Relaxed structures from a DFT study of the reaction Si2H5* → SiH(SiH3)* + H* (decomposition of an adsorbed fragment; the group's H moves to a surface Si atom that is two bonds from its site, and its Si atom bonds to a surface Si atom that is two bonds from its site) at the two atoms of one dimer (Si-Si2H5 and Si-H) on otherwise clean Si(001)-2×1

They can include metastable forms and reference structures, such as a clean host or a free molecule. Learned potentials proposed many of the starting structures, and made any amorphous part.

A slab (H38Si114), relaxed in r2SCAN+rVV10 with the first 64 atoms held:
152
Lattice="15.3748 0 0 0 15.3748 0 0 0 27.5" pbc="T T F"
H 1.922 0.789 6
H 5.766 0.789 6
H 9.609 0.789 6
H 13.453 0.789 6
H 1.922 3.055 6
H 5.766 3.055 6
H 9.609 3.055 6
H 13.453 3.055 6
H 1.922 4.633 6
H 5.766 4.633 6
H 9.609 4.633 6
H 13.453 4.633 6
H 1.922 6.899 6
H 5.766 6.899 6
H 9.609 6.899 6
H 13.453 6.899 6
H 1.922 8.476 6
H 5.766 8.476 6
H 9.609 8.476 6
H 13.453 8.476 6
H 1.922 10.742 6
H 5.766 10.742 6
H 9.609 10.742 6
H 13.453 10.742 6
H 1.922 12.32 6
H 5.766 12.32 6
H 9.609 12.32 6
H 13.453 12.32 6
H 1.922 14.586 6
H 5.766 14.586 6
H 9.609 14.586 6
H 13.453 14.586 6
Si 1.922 1.922 6.968
Si 5.766 1.922 6.968
Si 9.609 1.922 6.968
Si 13.453 1.922 6.968
Si 1.922 5.766 6.968
Si 5.766 5.766 6.968
Si 9.609 5.766 6.968
Si 13.453 5.766 6.968
Si 1.922 9.609 6.968
Si 5.766 9.609 6.968
Si 9.609 9.609 6.968
Si 13.453 9.609 6.968
Si 1.922 13.453 6.968
Si 5.766 13.453 6.968
Si 9.609 13.453 6.968
Si 13.453 13.453 6.968
Si 0 1.922 8.327
Si 3.844 1.922 8.327
Si 7.687 1.922 8.327
Si 11.531 1.922 8.327
Si 0 5.766 8.327
Si 3.844 5.766 8.327
Si 7.687 5.766 8.327
Si 11.531 5.766 8.327
Si 0 9.609 8.327
Si 3.844 9.609 8.327
Si 7.687 9.609 8.327
Si 11.531 9.609 8.327
Si 0 13.453 8.327
Si 3.844 13.453 8.327
Si 7.687 13.453 8.327
Si 11.531 13.453 8.327
Si 3.861 0 9.686
Si 7.624 0 9.682
Si 11.547 0 9.687
Si 15.312 -0.001 9.682
Si 3.898 3.843 9.682
Si 7.674 3.842 9.685
Si 11.591 3.847 9.692
Si 15.352 3.844 9.688
Si 3.856 7.687 9.683
Si 7.63 7.687 9.675
Si 11.562 7.687 9.681
Si 15.31 7.687 9.682
Si 3.898 11.533 9.679
Si 7.675 11.534 9.684
Si 11.595 11.53 9.689
Si 15.352 11.532 9.687
Si 9.577 0.001 10.943
Si 1.944 3.845 10.945
Si 1.888 7.685 10.94
Si 9.59 7.687 10.922
Si 1.945 11.531 10.942
Si 1.891 15.372 10.94
Si 9.634 3.85 10.959
Si 9.638 11.532 10.951
Si 5.74 -0.001 11.143
Si 5.791 3.831 11.128
Si 5.743 7.685 11.124
Si 5.791 11.546 11.123
Si 13.426 15.373 11.143
Si 13.48 3.855 11.157
Si 13.432 7.688 11.151
Si 13.481 11.521 11.157
Si 9.652 9.598 12.248
Si 1.918 1.919 12.265
Si 9.61 1.919 12.278
Si 1.916 5.766 12.269
Si 9.643 5.783 12.263
Si 1.914 9.609 12.26
Si 1.925 13.453 12.27
Si 9.613 13.457 12.278
Si 5.751 5.756 12.52
Si 5.751 9.619 12.508
Si 5.769 1.919 12.553
Si 13.458 1.92 12.551
Si 13.457 5.778 12.577
Si 13.459 9.6 12.577
Si 5.769 13.454 12.553
Si 13.46 13.452 12.554
Si 7.786 5.797 13.746
Si 7.792 9.58 13.717
Si 0.109 1.815 13.805
Si 7.794 1.801 13.817
Si 3.737 2.02 13.795
Si 11.432 2.018 13.808
Si 3.731 5.657 13.768
Si 11.404 5.726 13.812
Si 0.123 5.897 13.831
Si 0.127 9.479 13.828
Si 3.73 9.717 13.752
Si 11.405 9.657 13.806
Si 3.743 13.341 13.806
Si 11.433 13.355 13.812
Si 0.114 13.552 13.81
Si 7.794 13.572 13.815
Si 8.721 3.809 14.54
Si 0.99 3.852 14.525
Si 1.003 11.517 14.534
Si 8.718 11.562 14.532
Si 2.854 15.368 14.54
Si 10.541 -0.001 14.554
Si 2.977 7.69 14.657
Si 8.414 7.698 14.994
Si 10.834 7.695 15
Si 3.213 3.844 15.229
Si 10.932 3.862 15.225
Si 3.234 11.51 15.243
Si 10.927 11.512 15.229
Si 0.671 7.688 15.336
Si 0.632 15.373 15.261
Si 8.312 15.373 15.282
H 4.155 7.947 16.161
H 11.32 7.698 16.412
H 4.92 5.782 16.89
Si 7.331 7.891 17.066
Si 5.073 7.229 17.179
H 7.436 9.295 17.549
H 7.945 6.997 18.089
H 4.469 7.549 18.496

A slab (H38Si114), relaxed in r2SCAN+rVV10 with the first 64 atoms held:
152
Lattice="15.3748 0 0 0 15.3748 0 0 0 27.5" pbc="T T F"
H 1.922 0.789 6
H 5.766 0.789 6
H 9.609 0.789 6
H 13.453 0.789 6
H 1.922 3.055 6
H 5.766 3.055 6
H 9.609 3.055 6
H 13.453 3.055 6
H 1.922 4.633 6
H 5.766 4.633 6
H 9.609 4.633 6
H 13.453 4.633 6
H 1.922 6.899 6
H 5.766 6.899 6
H 9.609 6.899 6
H 13.453 6.899 6
H 1.922 8.476 6
H 5.766 8.476 6
H 9.609 8.476 6
H 13.453 8.476 6
H 1.922 10.742 6
H 5.766 10.742 6
H 9.609 10.742 6
H 13.453 10.742 6
H 1.922 12.32 6
H 5.766 12.32 6
H 9.609 12.32 6
H 13.453 12.32 6
H 1.922 14.586 6
H 5.766 14.586 6
H 9.609 14.586 6
H 13.453 14.586 6
Si 1.922 1.922 6.968
Si 5.766 1.922 6.968
Si 9.609 1.922 6.968
Si 13.453 1.922 6.968
Si 1.922 5.766 6.968
Si 5.766 5.766 6.968
Si 9.609 5.766 6.968
Si 13.453 5.766 6.968
Si 1.922 9.609 6.968
Si 5.766 9.609 6.968
Si 9.609 9.609 6.968
Si 13.453 9.609 6.968
Si 1.922 13.453 6.968
Si 5.766 13.453 6.968
Si 9.609 13.453 6.968
Si 13.453 13.453 6.968
Si 0 1.922 8.327
Si 3.844 1.922 8.327
Si 7.687 1.922 8.327
Si 11.531 1.922 8.327
Si 0 5.766 8.327
Si 3.844 5.766 8.327
Si 7.687 5.766 8.327
Si 11.531 5.766 8.327
Si 0 9.609 8.327
Si 3.844 9.609 8.327
Si 7.687 9.609 8.327
Si 11.531 9.609 8.327
Si 0 13.453 8.327
Si 3.844 13.453 8.327
Si 7.687 13.453 8.327
Si 11.531 13.453 8.327
Si 3.862 0.001 9.69
Si 7.627 0.002 9.688
Si 11.541 0.002 9.691
Si 15.308 0.001 9.684
Si 3.903 3.841 9.676
Si 7.674 3.841 9.683
Si 11.597 3.841 9.68
Si 15.356 3.844 9.685
Si 3.859 7.689 9.684
Si 7.633 7.688 9.679
Si 11.564 7.691 9.676
Si 15.313 7.688 9.683
Si 3.903 11.532 9.681
Si 7.67 11.531 9.687
Si 11.583 11.529 9.691
Si 15.35 11.531 9.687
Si 1.889 0.001 10.942
Si 1.953 3.844 10.937
Si 9.643 3.832 10.937
Si 1.892 7.687 10.943
Si 9.598 7.69 10.922
Si 1.948 11.533 10.939
Si 9.575 0.006 10.96
Si 9.627 11.522 10.963
Si 13.422 0.005 11.145
Si 5.788 3.831 11.126
Si 13.481 3.846 11.143
Si 5.742 7.69 11.129
Si 13.432 7.688 11.145
Si 5.791 11.539 11.138
Si 13.473 11.528 11.148
Si 5.742 0.003 11.15
Si 9.677 5.766 12.216
Si 1.921 1.925 12.268
Si 9.61 1.928 12.294
Si 1.926 5.763 12.268
Si 1.918 9.612 12.267
Si 9.635 9.589 12.272
Si 1.919 13.453 12.268
Si 9.605 13.453 12.281
Si 5.752 5.758 12.513
Si 5.75 9.613 12.537
Si 5.771 1.927 12.562
Si 13.444 1.928 12.555
Si 13.445 5.765 12.551
Si 13.439 9.607 12.56
Si 5.767 13.455 12.56
Si 13.449 13.456 12.55
Si 7.83 5.783 13.654
Si 0.104 1.821 13.802
Si 7.803 1.837 13.821
Si 3.737 2.033 13.804
Si 11.428 2.06 13.831
Si 3.745 5.655 13.801
Si 11.411 5.689 13.79
Si 0.105 5.869 13.797
Si 0.101 9.503 13.802
Si 7.785 9.568 13.773
Si 3.732 9.723 13.803
Si 11.403 9.655 13.812
Si 3.734 13.348 13.805
Si 11.423 13.368 13.807
Si 0.102 13.559 13.804
Si 7.792 13.576 13.824
Si 2.849 0.004 14.536
Si 10.548 0.029 14.546
Si 0.994 3.846 14.544
Si 2.86 7.687 14.53
Si 0.987 11.53 14.539
Si 8.716 11.565 14.552
Si 8.657 3.851 14.694
Si 8.462 7.639 14.962
Si 10.869 7.662 14.971
Si 10.929 11.521 15.225
Si 0.626 0.004 15.257
Si 8.324 0.019 15.264
Si 3.226 3.846 15.271
Si 10.967 3.886 15.299
Si 0.638 7.684 15.251
Si 3.213 11.535 15.268
H 7.754 3.999 16.267
H 11.346 7.65 16.387
H 5.886 7.273 16.748
Si 7.356 7.145 16.961
Si 7.732 4.898 17.548
H 7.74 7.956 18.149
H 9.038 4.631 18.19
H 6.622 4.277 18.314

A slab (H38Si114), relaxed in r2SCAN+rVV10 with the first 64 atoms held:
152
Lattice="15.3748 0 0 0 15.3748 0 0 0 27.5" pbc="T T F"
H 1.922 0.789 6
H 5.766 0.789 6
H 9.609 0.789 6
H 13.453 0.789 6
H 1.922 3.055 6
H 5.766 3.055 6
H 9.609 3.055 6
H 13.453 3.055 6
H 1.922 4.633 6
H 5.766 4.633 6
H 9.609 4.633 6
H 13.453 4.633 6
H 1.922 6.899 6
H 5.766 6.899 6
H 9.609 6.899 6
H 13.453 6.899 6
H 1.922 8.476 6
H 5.766 8.476 6
H 9.609 8.476 6
H 13.453 8.476 6
H 1.922 10.742 6
H 5.766 10.742 6
H 9.609 10.742 6
H 13.453 10.742 6
H 1.922 12.32 6
H 5.766 12.32 6
H 9.609 12.32 6
H 13.453 12.32 6
H 1.922 14.586 6
H 5.766 14.586 6
H 9.609 14.586 6
H 13.453 14.586 6
Si 1.922 1.922 6.968
Si 5.766 1.922 6.968
Si 9.609 1.922 6.968
Si 13.453 1.922 6.968
Si 1.922 5.766 6.968
Si 5.766 5.766 6.968
Si 9.609 5.766 6.968
Si 13.453 5.766 6.968
Si 1.922 9.609 6.968
Si 5.766 9.609 6.968
Si 9.609 9.609 6.968
Si 13.453 9.609 6.968
Si 1.922 13.453 6.968
Si 5.766 13.453 6.968
Si 9.609 13.453 6.968
Si 13.453 13.453 6.968
Si 0 1.922 8.327
Si 3.844 1.922 8.327
Si 7.687 1.922 8.327
Si 11.531 1.922 8.327
Si 0 5.766 8.327
Si 3.844 5.766 8.327
Si 7.687 5.766 8.327
Si 11.531 5.766 8.327
Si 0 9.609 8.327
Si 3.844 9.609 8.327
Si 7.687 9.609 8.327
Si 11.531 9.609 8.327
Si 0 13.453 8.327
Si 3.844 13.453 8.327
Si 7.687 13.453 8.327
Si 11.531 13.453 8.327
Si 3.879 0 9.691
Si 7.655 0 9.695
Si 11.576 0 9.676
Si 15.33 0 9.676
Si 3.884 3.844 9.676
Si 7.651 3.844 9.678
Si 11.57 3.844 9.698
Si 15.34 3.843 9.694
Si 3.875 7.687 9.69
Si 7.642 7.687 9.684
Si 11.573 7.687 9.673
Si 15.328 7.687 9.673
Si 3.884 11.531 9.675
Si 7.652 11.531 9.678
Si 11.572 11.531 9.697
Si 15.34 11.533 9.693
Si 9.63 0.003 10.946
Si 1.934 3.846 10.947
Si 1.901 7.686 10.937
Si 9.616 7.687 10.924
Si 1.934 11.531 10.946
Si 1.906 15.373 10.939
Si 9.6 3.849 10.955
Si 9.603 11.53 10.954
Si 13.451 0 11.132
Si 5.766 3.841 11.119
Si 5.76 7.686 11.149
Si 13.449 7.688 11.127
Si 5.767 11.535 11.117
Si 5.765 0 11.152
Si 13.457 3.846 11.164
Si 13.458 11.53 11.163
Si 1.917 1.918 12.264
Si 9.607 1.923 12.281
Si 1.916 5.769 12.268
Si 9.578 5.78 12.259
Si 1.914 9.606 12.261
Si 9.583 9.597 12.254
Si 1.921 13.454 12.27
Si 9.611 13.458 12.277
Si 5.761 1.932 12.543
Si 5.766 5.747 12.537
Si 5.766 9.627 12.53
Si 5.76 13.441 12.543
Si 13.451 1.909 12.559
Si 13.474 5.787 12.557
Si 13.478 9.589 12.557
Si 13.455 13.465 12.56
Si 0.107 1.808 13.803
Si 11.424 1.804 13.821
Si 3.735 2.025 13.793
Si 7.781 2.029 13.806
Si 3.731 5.659 13.764
Si 7.795 5.699 13.778
Si 11.413 5.817 13.77
Si 0.127 5.904 13.831
Si 0.131 9.472 13.832
Si 11.416 9.56 13.766
Si 3.73 9.713 13.75
Si 7.797 9.675 13.766
Si 3.74 13.335 13.803
Si 7.783 13.352 13.799
Si 0.111 13.559 13.809
Si 11.426 13.578 13.819
Si 8.659 0.003 14.547
Si 0.978 3.85 14.519
Si 10.496 3.814 14.538
Si 0.991 11.52 14.529
Si 10.503 11.565 14.53
Si 2.868 15.368 14.538
Si 2.991 7.689 14.68
Si 8.275 7.69 14.955
Si 10.691 7.691 15.025
Si 3.198 3.847 15.22
Si 8.28 3.866 15.233
Si 3.217 11.507 15.233
Si 8.291 11.512 15.209
Si 10.883 0.003 15.277
Si 0.671 7.687 15.348
Si 0.646 15.373 15.259
H 4.123 7.935 16.169
H 11.242 7.692 16.41
H 4.789 5.752 16.939
Si 7.289 7.795 17.081
Si 5.015 7.192 17.207
H 7.419 9.161 17.655
H 7.902 6.826 18.033
H 4.397 7.57 18.502

A slab (H38Si114), relaxed in r2SCAN+rVV10 with the first 64 atoms held:
152
Lattice="15.3748 0 0 0 15.3748 0 0 0 27.5" pbc="T T F"
H 1.922 0.789 6
H 5.766 0.789 6
H 9.609 0.789 6
H 13.453 0.789 6
H 1.922 3.055 6
H 5.766 3.055 6
H 9.609 3.055 6
H 13.453 3.055 6
H 1.922 4.633 6
H 5.766 4.633 6
H 9.609 4.633 6
H 13.453 4.633 6
H 1.922 6.899 6
H 5.766 6.899 6
H 9.609 6.899 6
H 13.453 6.899 6
H 1.922 8.476 6
H 5.766 8.476 6
H 9.609 8.476 6
H 13.453 8.476 6
H 1.922 10.742 6
H 5.766 10.742 6
H 9.609 10.742 6
H 13.453 10.742 6
H 1.922 12.32 6
H 5.766 12.32 6
H 9.609 12.32 6
H 13.453 12.32 6
H 1.922 14.586 6
H 5.766 14.586 6
H 9.609 14.586 6
H 13.453 14.586 6
Si 1.922 1.922 6.968
Si 5.766 1.922 6.968
Si 9.609 1.922 6.968
Si 13.453 1.922 6.968
Si 1.922 5.766 6.968
Si 5.766 5.766 6.968
Si 9.609 5.766 6.968
Si 13.453 5.766 6.968
Si 1.922 9.609 6.968
Si 5.766 9.609 6.968
Si 9.609 9.609 6.968
Si 13.453 9.609 6.968
Si 1.922 13.453 6.968
Si 5.766 13.453 6.968
Si 9.609 13.453 6.968
Si 13.453 13.453 6.968
Si 0 1.922 8.327
Si 3.844 1.922 8.327
Si 7.687 1.922 8.327
Si 11.531 1.922 8.327
Si 0 5.766 8.327
Si 3.844 5.766 8.327
Si 7.687 5.766 8.327
Si 11.531 5.766 8.327
Si 0 9.609 8.327
Si 3.844 9.609 8.327
Si 7.687 9.609 8.327
Si 11.531 9.609 8.327
Si 0 13.453 8.327
Si 3.844 13.453 8.327
Si 7.687 13.453 8.327
Si 11.531 13.453 8.327
Si 3.879 0 9.693
Si 7.652 0 9.695
Si 11.575 0 9.675
Si 15.329 0 9.677
Si 3.891 3.844 9.675
Si 7.651 3.845 9.68
Si 11.567 3.842 9.694
Si 15.343 3.843 9.692
Si 3.877 7.687 9.692
Si 7.639 7.688 9.687
Si 11.569 7.688 9.67
Si 15.329 7.687 9.674
Si 3.891 11.531 9.675
Si 7.65 11.53 9.681
Si 11.567 11.533 9.694
Si 15.342 11.532 9.693
Si 1.904 0.001 10.941
Si 9.628 0.001 10.943
Si 1.942 3.845 10.941
Si 1.903 7.687 10.94
Si 9.615 7.688 10.924
Si 1.942 11.531 10.942
Si 9.602 3.847 10.955
Si 9.6 11.528 10.956
Si 13.45 0 11.131
Si 5.768 3.846 11.128
Si 13.447 7.687 11.12
Si 5.768 11.528 11.129
Si 5.763 0 11.156
Si 13.455 3.838 11.152
Si 5.757 7.688 11.158
Si 13.455 11.537 11.152
Si 1.921 1.923 12.268
Si 9.609 1.919 12.278
Si 1.922 5.766 12.269
Si 9.58 5.78 12.256
Si 1.92 9.607 12.268
Si 9.577 9.596 12.257
Si 1.92 13.454 12.268
Si 9.609 13.457 12.277
Si 5.759 1.934 12.548
Si 13.462 5.776 12.537
Si 13.461 9.599 12.538
Si 5.761 13.441 12.548
Si 13.45 1.909 12.557
Si 5.768 5.753 12.552
Si 5.769 9.622 12.553
Si 13.449 13.466 12.557
Si 0.106 1.809 13.804
Si 11.424 1.797 13.818
Si 3.734 2.038 13.805
Si 7.783 2.02 13.802
Si 3.738 5.655 13.802
Si 7.806 5.712 13.783
Si 11.418 5.813 13.76
Si 0.107 5.878 13.803
Si 0.106 9.495 13.804
Si 11.417 9.562 13.758
Si 3.738 9.719 13.801
Si 7.805 9.656 13.788
Si 3.735 13.342 13.803
Si 7.785 13.348 13.804
Si 0.104 13.566 13.804
Si 11.422 13.577 13.819
Si 2.862 0.002 14.536
Si 0.982 3.843 14.535
Si 10.507 3.811 14.532
Si 2.86 7.687 14.537
Si 0.978 11.531 14.535
Si 10.503 11.563 14.532
Si 8.663 15.372 14.549
Si 8.313 7.68 14.987
Si 10.718 7.688 15.015
Si 8.294 3.862 15.207
Si 8.293 11.508 15.213
Si 0.639 0 15.265
Si 10.889 0 15.282
Si 3.206 3.848 15.268
Si 0.633 7.686 15.269
Si 3.201 11.529 15.259
H 11.294 7.692 16.39
H 5.939 7.606 17.025
Si 7.423 7.706 17.153
H 7.733 9.031 17.759
H 9.643 5.695 18.21
H 7.415 4.78 18.434
Si 8.233 6.01 18.555
H 8.189 6.485 19.964

A slab (H38Si114), relaxed in r2SCAN+rVV10 with the first 64 atoms held:
152
Lattice="15.3748 0 0 0 15.3748 0 0 0 27.5" pbc="T T F"
H 1.922 0.789 6
H 5.766 0.789 6
H 9.609 0.789 6
H 13.453 0.789 6
H 1.922 3.055 6
H 5.766 3.055 6
H 9.609 3.055 6
H 13.453 3.055 6
H 1.922 4.633 6
H 5.766 4.633 6
H 9.609 4.633 6
H 13.453 4.633 6
H 1.922 6.899 6
H 5.766 6.899 6
H 9.609 6.899 6
H 13.453 6.899 6
H 1.922 8.476 6
H 5.766 8.476 6
H 9.609 8.476 6
H 13.453 8.476 6
H 1.922 10.742 6
H 5.766 10.742 6
H 9.609 10.742 6
H 13.453 10.742 6
H 1.922 12.32 6
H 5.766 12.32 6
H 9.609 12.32 6
H 13.453 12.32 6
H 1.922 14.586 6
H 5.766 14.586 6
H 9.609 14.586 6
H 13.453 14.586 6
Si 1.922 1.922 6.968
Si 5.766 1.922 6.968
Si 9.609 1.922 6.968
Si 13.453 1.922 6.968
Si 1.922 5.766 6.968
Si 5.766 5.766 6.968
Si 9.609 5.766 6.968
Si 13.453 5.766 6.968
Si 1.922 9.609 6.968
Si 5.766 9.609 6.968
Si 9.609 9.609 6.968
Si 13.453 9.609 6.968
Si 1.922 13.453 6.968
Si 5.766 13.453 6.968
Si 9.609 13.453 6.968
Si 13.453 13.453 6.968
Si 0 1.922 8.327
Si 3.844 1.922 8.327
Si 7.687 1.922 8.327
Si 11.531 1.922 8.327
Si 0 5.766 8.327
Si 3.844 5.766 8.327
Si 7.687 5.766 8.327
Si 11.531 5.766 8.327
Si 0 9.609 8.327
Si 3.844 9.609 8.327
Si 7.687 9.609 8.327
Si 11.531 9.609 8.327
Si 0 13.453 8.327
Si 3.844 13.453 8.327
Si 7.687 13.453 8.327
Si 11.531 13.453 8.327
Si 3.871 0.001 9.694
Si 7.651 0.002 9.696
Si 3.895 3.844 9.678
Si 7.653 3.846 9.682
Si 11.565 3.844 9.697
Si 15.343 3.843 9.691
Si 3.87 7.685 9.688
Si 7.64 7.685 9.683
Si 11.57 7.686 9.672
Si 15.324 7.689 9.678
Si 3.89 11.533 9.67
Si 7.663 11.53 9.675
Si 11.587 11.535 9.684
Si 15.344 11.532 9.689
Si 11.56 15.372 9.687
Si 15.318 15.373 9.682
Si 1.897 -0.001 10.944
Si 1.942 3.843 10.94
Si 1.899 7.688 10.942
Si 9.612 7.681 10.922
Si 1.944 11.532 10.937
Si 9.622 11.533 10.933
Si 9.598 3.853 10.965
Si 9.61 15.371 10.97
Si 5.775 3.848 11.136
Si 5.753 7.676 11.143
Si 13.443 7.697 11.131
Si 5.776 11.534 11.109
Si 13.438 15.362 11.146
Si 5.76 0.008 11.151
Si 13.458 3.838 11.15
Si 13.468 11.536 11.155
Si 9.676 9.602 12.219
Si 1.922 1.923 12.27
Si 9.603 1.928 12.294
Si 1.922 5.765 12.268
Si 9.578 5.785 12.272
Si 1.926 9.612 12.266
Si 1.918 13.449 12.269
Si 9.662 13.434 12.283
Si 13.463 5.775 12.534
Si 5.751 9.622 12.512
Si 5.748 13.44 12.531
Si 5.766 1.935 12.559
Si 13.451 1.91 12.554
Si 5.773 5.758 12.562
Si 13.445 9.607 12.554
Si 13.426 13.452 12.578
Si 7.827 9.586 13.656
Si 0.106 1.808 13.806
Si 11.431 1.815 13.821
Si 3.737 2.039 13.806
Si 7.786 2.044 13.829
Si 3.739 5.652 13.802
Si 7.807 5.714 13.814
Si 11.425 5.818 13.764
Si 0.107 5.875 13.801
Si 0.107 9.506 13.797
Si 3.744 9.722 13.8
Si 11.411 9.688 13.793
Si 3.734 13.339 13.803
Si 7.78 13.432 13.775
Si 11.398 13.404 13.849
Si 0.1 13.555 13.804
Si 2.864 0.002 14.534
Si 0.982 3.842 14.536
Si 10.509 3.824 14.549
Si 2.865 7.687 14.53
Si 0.993 11.531 14.543
Si 8.723 0.039 14.555
Si 8.734 11.489 14.692
Si 8.398 7.709 14.949
Si 10.803 7.739 14.986
Si 10.93 15.327 15.192
Si 3.206 3.847 15.271
Si 8.295 3.875 15.251
Si 0.642 7.693 15.253
Si 3.226 11.528 15.273
Si 11.02 11.517 15.273
Si 0.643 15.368 15.258
H 7.786 11.363 16.273
H 11.315 7.702 16.387
H 5.877 8.101 16.811
Si 7.354 8.227 16.978
Si 7.738 10.474 17.553
H 7.771 7.425 18.16
H 9.038 10.742 18.208
H 6.625 11.108 18.305

A slab (H38Si114), relaxed in r2SCAN+rVV10 with the first 64 atoms held:
152
Lattice="15.3748 0 0 0 15.3748 0 0 0 27.5" pbc="T T F"
H 1.922 0.789 6
H 5.766 0.789 6
H 9.609 0.789 6
H 13.453 0.789 6
H 1.922 3.055 6
H 5.766 3.055 6
H 9.609 3.055 6
H 13.453 3.055 6
H 1.922 4.633 6
H 5.766 4.633 6
H 9.609 4.633 6
H 13.453 4.633 6
H 1.922 6.899 6
H 5.766 6.899 6
H 9.609 6.899 6
H 13.453 6.899 6
H 1.922 8.476 6
H 5.766 8.476 6
H 9.609 8.476 6
H 13.453 8.476 6
H 1.922 10.742 6
H 5.766 10.742 6
H 9.609 10.742 6
H 13.453 10.742 6
H 1.922 12.32 6
H 5.766 12.32 6
H 9.609 12.32 6
H 13.453 12.32 6
H 1.922 14.586 6
H 5.766 14.586 6
H 9.609 14.586 6
H 13.453 14.586 6
Si 1.922 1.922 6.968
Si 5.766 1.922 6.968
Si 9.609 1.922 6.968
Si 13.453 1.922 6.968
Si 1.922 5.766 6.968
Si 5.766 5.766 6.968
Si 9.609 5.766 6.968
Si 13.453 5.766 6.968
Si 1.922 9.609 6.968
Si 5.766 9.609 6.968
Si 9.609 9.609 6.968
Si 13.453 9.609 6.968
Si 1.922 13.453 6.968
Si 5.766 13.453 6.968
Si 9.609 13.453 6.968
Si 13.453 13.453 6.968
Si 0 1.922 8.327
Si 3.844 1.922 8.327
Si 7.687 1.922 8.327
Si 11.531 1.922 8.327
Si 0 5.766 8.327
Si 3.844 5.766 8.327
Si 7.687 5.766 8.327
Si 11.531 5.766 8.327
Si 0 9.609 8.327
Si 3.844 9.609 8.327
Si 7.687 9.609 8.327
Si 11.531 9.609 8.327
Si 0 13.453 8.327
Si 3.844 13.453 8.327
Si 7.687 13.453 8.327
Si 11.531 13.453 8.327
Si 15.307 0.001 9.684
Si 3.905 3.846 9.687
Si 7.67 3.846 9.694
Si 15.343 3.845 9.693
Si 11.566 3.852 9.706
Si 3.858 7.681 9.677
Si 7.635 7.686 9.676
Si 11.575 7.673 9.666
Si 15.321 7.684 9.678
Si 3.899 11.539 9.67
Si 7.667 11.535 9.674
Si 11.608 11.544 9.666
Si 15.363 11.534 9.684
Si 3.867 15.372 9.694
Si 7.63 15.371 9.696
Si 11.528 15.368 9.703
Si 1.889 0.001 10.941
Si 1.944 3.843 10.939
Si 1.897 7.687 10.942
Si 9.611 7.652 10.9
Si 1.956 11.534 10.941
Si 9.65 11.564 10.899
Si 9.611 3.866 10.998
Si 9.565 15.347 10.997
Si 13.417 0.004 11.145
Si 5.737 7.674 11.117
Si 13.442 7.675 11.133
Si 13.486 11.536 11.134
Si 5.779 11.553 11.114
Si 5.794 3.847 11.152
Si 13.461 3.849 11.161
Si 5.747 15.365 11.163
Si 9.72 9.608 12.106
Si 1.918 1.922 12.268
Si 9.591 1.919 12.297
Si 1.912 5.764 12.267
Si 9.591 5.805 12.333
Si 1.945 9.611 12.268
Si 9.545 13.408 12.33
Si 1.916 13.455 12.269
Si 5.75 9.615 12.466
Si 13.491 9.605 12.519
Si 13.452 13.454 12.55
Si 5.761 1.923 12.56
Si 13.439 1.92 12.567
Si 5.758 5.776 12.562
Si 13.428 5.773 12.576
Si 5.774 13.437 12.582
Si 7.877 9.62 13.462
Si 11.444 9.602 13.7
Si 0.104 1.815 13.806
Si 7.779 1.821 13.829
Si 3.731 2.03 13.807
Si 11.407 2.02 13.831
Si 3.727 5.656 13.799
Si 11.385 5.74 13.838
Si 0.099 5.877 13.806
Si 0.126 9.502 13.793
Si 3.768 9.72 13.801
Si 3.732 13.342 13.803
Si 11.413 13.394 13.796
Si 0.104 13.563 13.81
Si 7.75 5.89 13.888
Si 7.774 13.429 13.913
Si 0.987 3.848 14.539
Si 2.868 7.694 14.53
Si 0.999 11.533 14.535
Si 2.857 15.372 14.544
Si 10.481 0.009 14.569
Si 8.674 3.851 14.587
Si 10.817 7.734 14.973
Si 8.422 7.919 14.986
Si 8.368 11.343 14.977
Si 10.766 11.455 14.977
Si 10.89 3.869 15.227
Si 8.27 15.348 15.249
Si 0.632 0.004 15.266
Si 3.212 3.846 15.268
Si 0.646 7.693 15.257
Si 3.224 11.529 15.264
H 11.349 7.813 16.367
H 6.151 9.599 16.443
H 11.332 11.425 16.358
Si 7.646 9.62 16.517
Si 8.358 9.616 18.748
H 9.842 9.647 18.771
H 7.891 8.386 19.437
H 7.838 10.81 19.461
